At the HISS+SOC level, AsCa2NaRbSb in P4mm shows a calculated direct band gap of 1.607 eV.

According to DFT-PBEsol, Ba2CuPt in Amm2 has a ΔHf of -0.38 eV per atom.